Computed values

Compound, Space group, Method, Result
corundum-type Mg4Nb2O9, -, HSE, theoretical least direct gap 5.27 eV; theoretical band gap with spin-orbit coupling 5.25 eV
O12Sc6W, #148, HSE, theoretical least direct gap 4.84 eV; theoretical band gap with spin-orbit coupling 4.61 eV; theoretical least direct gap with spin-orbit coupling 4.68 eV
Cd2CoNpO6, P21/c, HSE, theoretical least direct gap 3.07 eV
Ba6Br2HN3, #164, HSE, theoretical least direct gap 1.97 eV; theoretical band gap with spin-orbit coupling 1.93 eV
calcium gallate (CaGa2O4), #14, HSE, theoretical least direct gap 4.88 eV; theoretical band gap with spin-orbit coupling 4.88 eV
SrAg2Te2, C2/c, HSE, theoretical least direct gap 1.74 eV; theoretical band gap with spin-orbit coupling 1.65 eV; theoretical least direct gap with spin-orbit coupling 1.65 eV
Cs2Sr2IrO6, C2/m, r²SCAN, theoretical least direct gap 1.14 eV; theoretical band gap with spin-orbit coupling 0.91 eV
GaH2NpO6, #2, r²SCAN, theoretical least direct gap 1.18 eV; theoretical band gap with spin-orbit coupling 1.06 eV